(11-20)-oriented ordered HfAs0.5P0.5 surface in P6_3/mmc, 3.7 Å slab by r²SCAN -> density of states within about 0.2 eV of the Fermi energy 0.453 states/eV per atom
(010)-oriented La2LiO3H surface in Immm, 7.5 Å slab by HSE -> calculated VBM–CBM gap 3.93 eV
ZnSiO3 in Ibam by r²SCAN -> lattice constant a 9.375 Å, lattice parameter b 10.87 Å, lattice parameter c 5.483 Å, mean nearest-neighbour distance 1.684 Å, average distance between Si and its 4 nearest neighbours 1.623 Å
PdAg in P-6m2, (11-20) surface, 5.6 Å film by r²SCAN -> surface energy per unit area 1.46 J/m2
ZrSc3Sb2 in P-4m2, neutral Zr_i center, 24-atom simulation cell by r²SCAN (remark: doubtful: a label or description may not fit the structure that was computed) -> density of states within about 0.4 eV of the Fermi energy 0.837 states/eV per atom
(11-20)-oriented SrBaLi2Sb2 surface in P-3m1, 9.7 Å slab by DFT-LDA -> calculated VBM–CBM gap 0.92 eV
(110)-oriented HfCu2Se2Te surface in C2/m, 3.8 Å slab by optB88-vdW -> CBM depth below vacuum 4.54 eV
(010)-oriented Al2Ga2PSb3 surface in Cm, 6.3 Å slab by r²SCAN -> CBM depth below vacuum 4.85 eV